| crystal | space group | case | theory | remark | substitutional energy [eV] |
|---|---|---|---|---|---|
| ordered AlSe0.75S0.25 | P3m1 | As on the S site, site fraction 1/4 | DFT-LDA | doubtful: it includes the strain energy of another functional's geometry | 2.2 |
| L12 MnNi3 | - | Al on the Mn site, site fraction 1/8 | DFT (PBEsol) | - | -1.5 |
| ordered W0.5Mo0.5O3 | P4mm | Ta on the Mo site, site fraction 1/4 | DFT (PBEsol) | - | -1.3 |
| Mg3Pt2Al | Fd-3m | Fe substituting for Pt, 1 in 8 | DFT (PBE) | doubtful: it includes the strain energy of another functional's geometry | 2.4 |
| 1T-SnSSe | - | Br on the S site, site fraction 1/9 | PBE+D3(BJ) | - | -0.1 |
| MoTiS4 | P-6m2 | Bi on the Mo site, site fraction 1/4 | optB88-vdW | doubtful: it includes the strain energy of another functional's geometry | 5.3 |
| rhombohedral tungsten(IV) sulfide | - | As on the S site (site 1 of 2), site fraction 1/24 | DFT-LDA | doubtful: it includes the strain energy of another functional's geometry | 2.4 |
| ZrMgN2 | R-3m | In on the Mg site, site fraction 1/7 | MACE-MPA-0 (machine-learned potential) | - | 2.5 |
| MoTaS4 | P-6m2 | As on the S site (next to 3 Ta), site fraction 1/16 | rev-vdW-DF2 | - | 2.4 |
| Mg3ZnO4 | Pmm2 | Cl substituting for O (site 4 of 4), 1 in 16 | PW91 | doubtful: it includes the strain energy of another functional's geometry | 4.1 |
| LiC | Immm | Ga on the C site, site fraction 1/16 | revPBE | doubtful: it includes the strain energy of another functional's geometry | 3.5 |
| Al2InGa3Sb6 | P31m | Si substituting for Ga, 1 in 9 | r²SCAN+rVV10 | doubtful | 1.4 |
| face-centered cubic elemental magnesium | - | substitutional Au, site fraction 1/27 | rSCAN | - | -1.1 |
| ZnAl2 | P-3m1 | Mg substituting for Zn, under -3% of biaxial strain in the (0001) plane ({111} on the underlying cubic axes), 1 in 9 | LAK | doubtful: it includes the strain energy of another functional's geometry | 0.0 |
| 4H-SnS2 | P63mc | O substituting for S (site 2 of 2), 1 in 16 | MACE-MPA-0+D3(BJ) (machine-learned potential) | - | -1.1 |
| B5P3As2 | Imm2 | Ge on the P site (site 2 of 2), site fraction 1/9 | r²SCAN+rVV10 | doubtful: it includes the strain energy of another functional's geometry | 2.1 |
| Al4Sr | I4/mmm | Ba on the Sr site, site fraction 1/5 | AM05 | doubtful: it includes the strain energy of another functional's geometry | -0.1 |
| Ga2InN3 | I-4m2 | Si on the Ga site, 1 in every 10, with +2% equibiaxial strain parallel to (001) in the ordered crystal's frame | PET-OMAD-S (machine-learned potential) | - | -1.4 |
| Cu4OSe | P-43m | Bi on the Se site, site fraction 1/4 | PET-OMAD-S (machine-learned potential) | - | 1.3 |
| fluorite-type lutetium dihydride | Fm-3m | Ta on the Lu site, site fraction 1/8 | PET-OMAD-S (machine-learned potential) | - | 1.4 |
| Al6PAs5 | Pm | Zn on the Al site (site 5 of 6), site fraction 1/12 | DFT (PBEsol) | - | 1.3 |
| lithium aluminide (LiAl) | I41/amd | Au on the Li site, -0.75% biaxial strain in the (001) plane, 1/16 doping | DFT-LDA | doubtful: it includes the strain energy of another functional's geometry | -0.5 |
| GeSb2Se4 | R3m | Ga substituting for Ge, 1 in 4 | DFT-LDA | doubtful | -0.3 |
| ordered SrHf0.5Zr0.5O3 | I4/m | N on the O site (2-fold site), site fraction 1/18 | r²SCAN+D3(BJ) | - | 5.8 |
| ordered NiHf0.5Ti0.5O3 | R3 | Cr on the Ni site (site 1 of 2), site fraction 1/8 | DFT (PBEsol) | - | -2.2 |
| Cu7InO4 | C2/m | N on the O site (3-fold site), site fraction 1/8 | r2SCAN meta-GGA | - | 2.8 |
| ordered SrZr0.5Ti0.5O3 | I4/m | Ta on the Zr site, site fraction 1/4 | DFT (PBEsol) | - | 1.5 |
| Al5AgTa2 | P4/mmm | Hg on the Al site (next to 2 Ag, 6 Al and 4 Ta), site fraction 1/20 | DFT (PBEsol) | - | 1.2 |
| Sb6S2Se3Te4 | P1 | I on the Te site (site 4 of 4), site fraction 1/8 | PBE+D3(BJ) | doubtful | -0.1 |
| HfSi2 | C2/c | Ge substituting for Si (next to 4 Hf and 4 Si), 1 in 20 | r2SCAN meta-GGA | - | 0.1 |
| CuAu-I Ga0.5Al0.5As | - | Ge on the As site, site fraction 1/16 | DFT-LDA | doubtful | 1.4 |
| PdTeSe | P3m1 | S substituting for Se, 1 in 9 | DFT (PBEsol) | - | 0.2 |